formula  symmetry  system  theory  result
PtO  P42/mmc  -  DFT-r2SCAN  stiffness coefficient c11 294 GPa; stiffness coefficient c12 121 GPa; stiffness coefficient c13 187 GPa; stiffness coefficient c33 370 GPa; stiffness coefficient c44 39.1 GPa; stiffness coefficient c66 21.2 GPa
orthorhombic ScNpO3  Pnma, #62  -  DFT-r2SCAN  formation energy relative to the convex hull 0.0 meV/atom; cohesive energy E_c 7.05 eV/atom; crystallographic density D_x 8.44 g/cm^3; formation enthalpy with spin-orbit coupling -3.620 eV/atom
tetragonal SrCa2MgPd  P4/mmm, #123  -  DFT-r2SCAN  Bader partial charge averaged over Mg sites 0.76 e; Bader partial charge averaged over Pd sites -3.62 e
CaZrO3  R-3c  -  DFT-r2SCAN  electron effective mass for density of states calculations 0.81 m_0; effective conduction band density of states (300 K) 1.8e+19 cm⁻³; energy distance from the lowest conduction band to the next 0.14 eV; hole mass 2.0 m_0; density of states effective mass of holes 2.1 m_0; VB effective density of states at 300 K 7.5e+19 cm⁻³
Mg2PdGa  P21/m  -  DFT-r2SCAN  atomic volume 17.7 Å3/atom
monoclinic Cu2AgAu2Ga2  C2/m, #12  -  DFT-r2SCAN  interband ε_2 at 0.5 eV 81; interband ε_2 at 0.75 eV 63; interband ε_2 at 1 eV 53; interband ε_2 at 1.25 eV 36; interband ε_2 at 1.5 eV 26; interband ε_2 at 2 eV 13
Y2Cu4InGa3  P-4m2  -  DFT-r2SCAN  modulus of elasticity in shear 40.3 GPa; Young's modulus of elasticity 107 GPa; Poisson's ratio ν 0.32; crystallographic density D_x 7.14 g/cm^3; modulus of hydrostatic compression 100 GPa; A_U 0.14
monoclinic BaAg(SeO3)2  C2/c, #15  -  DFT-r2SCAN  Ag-site V_zz 5.56 ×10²¹ V/m²; quadrupole asymmetry parameter for silver 0.46; Ba-site V_zz -8.06 ×10²¹ V/m²; quadrupole asymmetry parameter for barium 0.26; absolute value of eQV_zz/h at the barium nucleus 46.0 MHz; highest NQR transition frequency for Ba 23.3 MHz
Na5B2P3O13  P21  -  DFT-r2SCAN  formation energy per atom -2.48 eV/atom
tetragonal SrCaBiF2  I4mm, #107  -  DFT-r2SCAN  wavelength of the dip in reflectivity 440 nm; reflectivity at the dip wavelength 7 %
triclinic ZnTiSb2O6  P1, #1  -  DFT-r2SCAN  shortest Ti–O distance 1.78 angstrom; shortest Zn–O distance 1.93 angstrom; shortest Sb–O distance 2.02 angstrom
tetragonal AcBeAlO4  I-4, #82  -  DFT-r2SCAN  formation energy per atom -3.32 eV/atom
Ta3Sb  Pm-3n  -  DFT-r2SCAN  intraband plasma frequency 2.50 eV; root mean square (RMS) electron velocity on the Fermi surface 3.89 ×10⁵ m/s; ρ_0λ product 31.7 ×10⁻¹⁶ Ω m²
RhIrTe4  P2/m  193Ir Mössbauer spectrum  r2SCAN+rVV10  Ir IS vs. Ir metal -0.33 mm/s
tetragonal Y2ScSi2  P4/mbm, #127  -  DFT-r2SCAN  interband ε_2 at 3 eV 12; interband ε_2 at 5 eV 9.3
CaAl2Si2-type BaMg2As2  -  -  r2SCAN+rVV10  average atomic basin volume of barium from Bader analysis 27.9 Å³; average atomic basin volume of magnesium from Bader analysis 7.2 Å³; average atomic basin volume of arsenic from Bader analysis 45.6 Å³